| Formula | Case | Functional | Remark | Result |
|---|---|---|---|---|
| (101) face of alpha-cristobalite SiO2 carrying 4.9 hydroxyls per square nanometre as single silanols | O atom (in C5MoO5; bonded to C; accepting an H bond from O; one of 4 alike) of the adsorbed product of the step Mo(CO)6 → Mo(CO)5* + CO, coverage 0.61 per nm² | r²SCAN ΔSCF on r²SCAN+rVV10 geometries | not checked against measurements; the product may have lower forms | core-level O 1s binding-energy shift (relative to O bonded to C in gaseous hexacarbonylmolybdenum) -1.04 eV; initial-state part of the O 1s shift (relative to O bonded to C in gaseous hexacarbonylmolybdenum) -0.38 eV; final-state (screening) part of the O 1s shift (relative to O bonded to C in gaseous hexacarbonylmolybdenum) -0.66 eV |
| gas-phase dissociative electron attachment e⁻ + InH(OMe)2 → InH(OMe) + OCH3⁻ | - | r²SCAN-D4//ωB97X-D3(BJ) | not checked against measurements | thermochemical threshold at 0 K 1.46 eV |